First-principles data

| crystal | space group | system | method | remark | result |
|---|---|---|---|---|---|
| trigonal W₃VS₇Te | #156 | - | optB86b-vdW | - | atomic volume 19 A^3/atom |
| Zr2GeP3 | P-4m2 | on the lattice of Zr2GeAs3 | DFT (r2SCAN) | - | calculated band-gap energy 0.0 eV |
| orthorhombic RuW₃N₄ | #42 | - | DFT (r2SCAN) | - | average DOS within approximately ±0.4 eV of the Fermi level 0.369 states/eV per atom |
| monoclinic HgZnS₂ | #11 | - | rev-vdW-DF2 | - | lattice parameter a 6.076 Å; lattice constant b 3.909 Å; c 7.940 Å; mass density 5.815 g/cm3; mean NN distance 2.345 Å; angle β between the conventional lattice vectors a and c 91.29 deg |
| rhombohedral In₃MgLa₄ | #166 | - | PET-OMat-S (machine-learned potential) | - | B_0 43 GPa |
| monoclinic Ta₆Te | #15 | - | DFT (r2SCAN) | - | average DOS within approximately ±0.4 eV of the Fermi level 0.611 states/eV per atom; arithmetic mean of the Voigt and Reuss shear moduli 47.96 GPa; Young's modulus (Voigt–Reuss–Hill average) 129.4 GPa; ν_H 0.349; v_L (polycrystal) 3.757 km s⁻¹; aggregate shear-wave velocity V_S 1.810 km s⁻¹ |
| rhombohedral NbSiC₂ | #160 | - | r²SCAN-L | - | average DOS within approximately ±0.2 eV of the Fermi level 0.482 states/eV per atom; average electron speed at the Fermi level 3.124 10⁵ m/s |
| BaTl2Se2O8 | R-3m | +1.8% shear strain between [0001] and [11-20] | DFT (r2SCAN) | doubtful | m_h* (harmonic average over directions) 2.314 m0 |
| cubic Al₄Cu₃Pt | #229 | - | hybrid DFT (HSE06) | - | atomic volume 14 A^3/atom |
| tetragonal PbMgP₂ | #122 | +2.4% uniaxial strain along [001] | PET-OMat-S (machine-learned potential) | - | atomic volume 27 A^3/atom |
| AgH2PO4 | Fdd2 | - | DFT (r2SCAN) | - | atomic volume 10 A^3/atom |
| orthorhombic Pt₃CoFe₂ | #65 | - | DFT (r2SCAN) | - | average DOS within approximately ±0.4 eV of the Fermi level 0.645 states/eV per atom; spin polarization ratio near the Fermi energy -53.96 %; largest single-site spin moment (m_max) 3.323 Bohr magnetons |